DFT results

RbAuC2 (P4/mmm), neutral Rb interstitial, 32-atom cell, from the pure elements by DFT (r2SCAN) => formation energy -0.15 eV